Q: What does DFT-HSE06 give for the (010) surface of HgAg2SiSeTe3 (space group #8) (thickness t = 8.8 Å)?
A: The calculated electronic band gap is 2.0 eV.

Q: What does HISS give for Al5ScAs5Se (space group #1)?
A: The calculated electronic band gap is 0.0 eV.

Q: What does TM give for the (11-20) surface of AuSrAs (space group #194) (thickness t = 6.7 Å)?
A: The calculated electronic band gap is 0.0 eV.

Q: What does DFT-HSE06 give for the (101) surface of ZnCuHf4 (space group #124) (thickness t = 5.9 Å)?
A: The calculated electronic band gap is 0.0 eV.

Experiment gives bulk BaTiO3 (P4mm) a band gap of 3.3 eV.
Q: What does r2SCAN+rVV10+SOC give for the (001) surface of BaTiO3 (space group P21/m) (6.3 Å film)?
A: The calculated electronic band gap is 4.3 eV.

Q: What does rev-vdW-DF2 give for SnAg2Y2 (space group #127)?
A: The calculated electronic band gap is 0.0 eV.

Q: What does DFT (LDA) give for Al3Au2RhZrHf2 (space group #38)?
A: The calculated electronic band gap is 0.0 eV.

Q: What does DFT-HSE06 give for the (110) surface of CoIrMo2 (space group #123) (thickness t = 7.6 Å)?
A: The calculated electronic band gap is 0.0 eV.